DFT results

| Crystal | Space group | Method | Mean distance between the silicon site and the 4 closest atoms [angstrom] |
|---|---|---|---|
| ordered Si₁.₅Ge₁.₅N₄ | C2 | DFT (r2SCAN) | 1.746 |
| K₂Hg₃Si₂S₈ | C2 | DFT-PBEsol | 2.139 |